compound  symmetry  case  method  remark  formation energy [eV]
Ca2Cu4ZnGa3  P-4m2  neutral Cu vacancy (site 3 of 3), 30-atom cell, from the pure elements  PBEsol  -  0.55
TaNb6In  Pm-3  neutral Ta vacancy, 32-atom cell, from the pure elements  HSE06  doubtful: it includes the strain energy of another functional's geometry  3.89
Ti$_{4}$Fe$_{3}$Pd  P4/mmm  neutral missing iron atom (site 3 of 3), 32-atom supercell, referenced to the pure elements  TM  doubtful: it includes the strain energy of another functional's geometry  1.71
Ti$_{5}$Te$_{8}$  C2/m  neutral missing titanium atom (8-fold site), in the tellurium-rich limit, using a cell of 26 atoms  MACE-MPA-0 (machine-learned potential)  -  -0.81
In$_{3}$N$_{2}$As  Cm  neutral missing nitrogen atom (site 4 of 4), 36-atom supercell, referenced to the pure elements  HSE06  doubtful: it includes the strain energy of another functional's geometry  1.22
Ca$_{2}$Pt$_{4}$GaSi$_{3}$  P$\bar{4}$m2  neutral hydrogen interstitial, 40-atom supercell, referenced to the pure elements  r2SCAN+SOC  doubtful: it includes the strain energy of another functional's geometry  0.37
YAlSi  I4$_{1}$md  neutral antisite silicon on the aluminum sublattice, 30-atom supercell, referenced to the pure elements  r2SCAN+D3(BJ)  doubtful: it includes the strain energy of another functional's geometry  0.48
ordered Mg$_{1.5}$Cd$_{0.5}$SnO$_{3}$  Pm  neutral magnesium self-interstitial, 24-atom supercell, referenced to the pure elements  rVV10  -  -1.08
MgMnPd$_{14}$  P4/mmm  neutral antisite manganese on the palladium sublattice (site 1 of 5), 32-atom supercell, referenced to the pure elements  r2SCAN  -  -1.40
MnAu$_{5}$Cu  P4/mmm  neutral manganese self-interstitial, 28-atom supercell, referenced to the pure elements  PBEsol  -  0.10
BaMgAuAg  R3m  neutral antisite magnesium on the gold sublattice, 32-atom supercell, referenced to the pure elements  HSE06  doubtful: it includes the strain energy of another functional's geometry  1.49
ordered Ga$_{0.75}$Al$_{0.25}$P$_{0.25}$As$_{0.75}$  Pc  neutral gallium self-interstitial, 32-atom supercell, referenced to the pure elements  MACE-MPA-0 (machine-learned potential)  -  1.18
GaAl$_{6}$P$_{3}$As$_{4}$  P$\bar{1}$  neutral missing arsenic atom (next to 4 Al and 2 Ga), 28-atom supercell, referenced to the pure elements  OFR2  doubtful: it includes the strain energy of another functional's geometry  0.56
HfZn8  I4/mmm  neutral Zn vacancy (next to 2 Hf and 10 Zn), 27-atom cell, Hf-rich  PBEsol  -  0.74
ordered In$_{0.375}$Ga$_{0.625}$P  Pmm2  neutral missing phosphorus atom (site 4 of 6), 32-atom supercell, referenced to the pure elements  HSE06  doubtful: it includes the strain energy of another functional's geometry  3.59
Hf$_{3}$Ti$_{7}$Ga$_{3}$Sb$_{3}$  P$\bar{6}$2m  neutral antisite gallium on the antimony sublattice, 32-atom supercell, referenced to the pure elements  PBEsol  -  0.25
BaSrMg4  F-43m  neutral Ba interstitial, 24-atom cell, from the pure elements  HSE06  doubtful: it includes the strain energy of another functional's geometry  2.42
HfPd$_{2}$Ag  P4/mmm  neutral antisite silver on the hafnium sublattice, 32-atom supercell, referenced to the pure elements  r2SCAN  -  1.43
Hf$_{2}$Zr$_{2}$NbS$_{10}$  P3m1  neutral missing hafnium atom (site 2 of 2), 45-atom supercell, referenced to the pure elements  optB88-vdW  doubtful: it includes the strain energy of another functional's geometry  7.74
In$_{6}$NPAs$_{4}$  C2  neutral antisite phosphorus on the arsenic sublattice (site 2 of 4), 36-atom supercell, referenced to the pure elements  PBEsol  -  -0.01
SrPt$_{4}$ZnSb  P$\bar{1}$  neutral missing platinum atom (4-fold site), 42-atom supercell, referenced to the pure elements  PET-OMat-S (machine-learned potential)  -  0.42
RuTlOCl$_{4}$  -  neutral missing ruthenium atom in a sheet, 28-atom supercell, referenced to the pure elements  r2SCAN+SOC  -  5.49
Ta$_{2}$RuNiSi$_{2}$  R3m  neutral silicon self-interstitial, 24-atom supercell, referenced to the pure elements  SCAN+rVV10  doubtful: it includes the strain energy of another functional's geometry  1.66
WRu$_{2}$Zn  Fm$\bar{3}$m  neutral missing zinc atom, 32-atom supercell, referenced to the pure elements  MACE-MPA-0 (machine-learned potential)  -  1.73